{"compound": "amorphous oxide with a metal composition of In:Ga:Zn = 2:1:1", "system": "In atom (bonded to 5 O; to 6 O without the defect; 3.33 Å from the defect) at an O vacancy holding one H (charge +1; as H on metal; the missing O was bonded to 3 In and 1 Ga; nearest metals In at 2.0 Å, Ga at 2.0 Å, In at 2.7 Å, In at 3.3 Å and Ga at 3.6 Å)", "method": "r2SCAN", "remark": "not checked against measurements; a learned potential made the glass; without the cell's charged background, about 0.2 eV higher per unit of positive charge; with the core hole its sign may differ", "initial-state indium 1s core-electron binding energy minus its mean value in the film without defects [eV]": 0.13, "initial-state In 1s core-level shift (CLS) from the same atom's binding energy in the pristine structure [eV]": 0.37}